{"formula": "hydroxylated anatase-phase TiO₂ (001), terminal OH site density 4.7 per nm²", "case": "reaction OH* + NH3 → NH2* + H2O (surface group's replacement), slab model with a 1.28 nm² lateral cell", "xc": "r2SCAN+rVV10", "length of the new Ti-N bond in the product [Å]": 1.86}